DFT results

Sc₃Cd₂In (space group P4/mmm), biaxially strained by -1.2% in the (100) plane by r²SCAN → c 10.49 angstrom, density 5.992 g/cm³, average nearest-neighbor distance ⟨d_NN⟩ 3.048 angstrom, minimum distance from Cd to its nearest neighbors 3.037 angstrom, d_max from Cd to its first coordination shell 3.053 angstrom, strain perpendicular to the (100) plane 1.808 %
Ru₄CoAu₄ (space group I4/mmm), biaxially strained by -2.4% in the (100) plane by GGA-PBEsol → c 3.714 angstrom, density 15.93 g/cm³, average nearest-neighbor distance ⟨d_NN⟩ 2.617 angstrom, minimum distance from Co to its nearest neighbors 2.693 angstrom, d_max from Co to its first coordination shell 3.037 angstrom, strain perpendicular to the (100) plane 3.206 %